First-principles data

1. monoclinic SrAlSn3 (C2/m, #12): r2SCAN states at the Fermi level per eV per atom of its element (Sr 4d) 0.23, states at the Fermi level per eV per atom of its element (Al 3p) 0.27, states at the Fermi level per eV per atom of its element (Sn 5s) 0.058, states at the Fermi level per eV per atom of its element (Sn 5p) 0.35
2. orthorhombic EuCuGa2 (Cmcm, #63): r2SCAN states at the Fermi level per eV per atom of its element (Eu 5d) 0.38, states at the Fermi level per eV per atom of its element (Eu 4f) 0.71, states at the Fermi level per eV per atom of its element (Cu 3d) 0.078, states at the Fermi level per eV per atom of its element (Ga 4s) 0.039, states at the Fermi level per eV per atom of its element (Ga 4p) 0.29